compound	symmetry	system	method	remark	result
Al6PAs5	C222	neutral missing As atom (site 3 of 3), 48-atom cell	DFT-HSE06	-	calculated widest gap near the Fermi level 0.754 eV; calculated gap between filled and empty levels 0.599 eV; net spin moment of the cell 1 μB; largest spin moment on one atom 0.065 μB
ordered Hg0.4Zn0.6Se	Cm	-	evGW@r²SCAN	-	calculated widest gap near the Fermi level 0.880 eV; calculated gap between filled and empty levels 0.880 eV
Sc4Cu4PO7	P-3m1	far pair	DFT-PBEsol	doubtful: the moment doesn't fit the electron count, so bands are partly filled on this k-mesh	calculated widest gap near the Fermi level 1.047 eV; calculated gap between filled and empty levels 0.000 eV
Cd10SSe5Te4	P1	As substitutional on Te (site 1 of 4), 1 in 8	DFT-HSE06	doubtful: a missing or small moment may come from starting with too little spin, or none	calculated widest gap near the Fermi level 0.738 eV; net spin moment of the cell 0.000 μB; largest spin moment on one atom 0.000 μB
ZrTiPt2Si2	P-4m2	-	DFT-HSE06	-	calculated widest gap near the Fermi level 1.756 eV; calculated gap between filled and empty levels 1.756 eV
GeO	-	Al substitutional on Ge in a sheet, 6.25% Al	DFT-HSE06	-	calculated widest gap near the Fermi level 1.842 eV; calculated gap between filled and empty levels 1.842 eV; net spin moment of the cell 1 μB; largest spin moment on one atom 0.095 μB
Mg4Zn4S5Se3	P3m1	neutral missing Zn atom (site 1 of 4), 48-atom cell	DFT-HSE06	-	calculated widest gap near the Fermi level 2.374 eV; calculated gap between filled and empty levels 0.060 eV; net spin moment of the cell 2 μB; largest spin moment on one atom 0.327 μB
MgZn4Se5	I-4	-	DFT-r2SCAN	-	calculated widest gap near the Fermi level 2.144 eV; calculated gap between filled and empty levels 2.144 eV